When an N atom (in C4H11NSi; bonded to 2 C and Si; accepting an H bond from O) of the adsorbed product of the step O-SiMe2(NMe2)* + H → O-SiMe(NMe2)(CH2)* + H2 (earlier: SiMe2(NMe2)2 binds at O-H and loses NMe2 as HNMe2) on α-cristobalite SiO2(101) with 4.9 single silanols per nm² (coverage 0.61 per nm²) is calculated with r2SCAN+rVV10 (remark: the product may have lower forms), the internuclear distance of the nitrogen-carbon bond is 1.47 angstrom, the internuclear distance of the nitrogen-silicon bond is 1.76 angstrom, the H···acceptor distance of the hydrogen bond accepted from O is 1.60 angstrom and the vertical distance above the highest heavy atom of the adsorbate-free surface is 1.7 angstrom.